DFT results

* Zn2Cd3Se4Te [Imm2, No. 44]: DFT (PBEsol) energy of formation -0.54 eV per atom